Calculated properties

Formula & Space group & Theory & Result \\
\hline
LaOsI & R-3m & r²SCAN+rVV10 & net spin moment 0.0 μB per atom \\
YMgSnH & P-6m2 & r2SCAN & heat of formation -0.5 eV/atom \\
SrS3 & Pmmn & r2SCAN & net spin moment 0.0 μB per atom \\
LaAg$_{2}$Si$_{2}$ & I4/mmm, tetragonal & PBEsol & lowest principal resistivity ρ$_{min}$ at 300 K (phonon scattering only) 12.58 μΩ-cm; resistivity anisotropy ρ$_{max}$/ρ$_{min}$ 1.02; resistivity due to phonon scattering at 77 K, calculated with Ziman's formula 1.85 μΩ-cm; relative temperature coefficient of the electron-phonon resistivity, d(ln ρ)/dT, at 300 K 0.37 % per K; electron mean free time in the Drude model at 300 K 19.9 fs; PBEsol plasma energy 4.39 eV \\
RhIr$_{8}$Pt & P4/m, tetragonal & r2SCAN & net spin moment 0.0 μB per atom \\
stibiotantalite (TaSbO$_{4}$) & - & r2SCAN & static relative permittivity 67 \\
double perovskite Sr$_{2}$AlTaO$_{6}$ & Fm$\bar{3}$m, cubic & r2SCAN & heat of formation -3.4 eV/atom \\
AuPO$_{3}$ & C222$_{1}$, orthorhombic & PBEsol, on the structure from vdW-DF3-opt2 & clamped-ion dielectric permittivity within GGA-PBEsol 3.49 \\
RbNa$_{3}$Mg$_{4}$F$_{12}$ & Pmn2$_{1}$, orthorhombic & r2SCAN & mass density 3.34 g/cm3; energy of cohesion 4.56 eV/atom \\
CsWO$_{3}$F & P1, triclinic & r2SCAN & net spin moment 0.0 μB per atom \\
B1 ScAs & - & anisotropic Eliashberg theory in PBEsol & T$_{c}$ (aniso. Eliashberg) 0.0 K \\
ScHfSb & P4/nmm & PBEsol with the coupling to phonons & Sommerfeld coefficient 8.66 mJ/(mol K²) \\